Simulation summary

Formula & Space group & Theory & Result \\
\hline
Y4ScMg & P4/mmm & r2SCAN & elastic constant C$_{11}$ 71.1 GPa; elastic constant C$_{12}$ 17.9 GPa; elastic constant C$_{13}$ 37.4 GPa; elastic constant C$_{33}$ 52.5 GPa; elastic constant C$_{44}$ 42.0 GPa; elastic constant C$_{66}$ 24.0 GPa \\
tetragonal V$_{4}$MoRu & P4/mmm, tetragonal & r2SCAN & Ru-site V$_{zz}$ -4.14 ×10²¹ V/m²; Ru-site field-gradient asymmetry parameter 0.00; magnitude of C$_{Q}$(Ru) 46.0 MHz; highest pure quadrupole resonance frequency of ruthenium 13.8 MHz \\
tetragonal La$_{2}$YPd$_{4}$Sn$_{3}$ & P$\bar{4}$m2, tetragonal & r2SCAN & L* 73; a* (CIELAB colour) 1; CIELAB yellow-blue coordinate b* 8; CIELAB chroma 8 \\
LaSc3Fe & Pm-3m & r2SCAN & abs. cross section per particle volume (small sphere in water, 400–700 nm) 15 μm²/μm³; abs. cross section per particle volume (small sphere in water, 700–1350 nm) 5.9 μm²/μm³ \\
orthorhombic AgZn$_{2}$Ga & Imm2, orthorhombic & r2SCAN & real part of the dielectric function at 633 nm -30; absorptive part ε$_{2}$ of the complex permittivity for 633 nm light 26 \\
Ag5BiSe4 & Immm & r2SCAN & average Bader volume per Ag atom 22.3 Å^3; average Bader volume per Bi atom 23.6 Å^3; average Bader volume per Se atom 26.6 Å^3 \\
rhombohedral AgNiF$_{6}$ & R$\bar{3}$, rhombohedral & r²SCAN+U & F-site V$_{zz}$ 22.4 ×10²¹ V/m²; F-site field-gradient asymmetry parameter 0.36 \\
SrAl2(P2O7)2 & P-1 & r2SCAN & elastic constant C$_{45}$ 7.2 GPa; elastic constant C$_{46}$ 3.9 GPa; elastic constant C$_{56}$ 10.7 GPa \\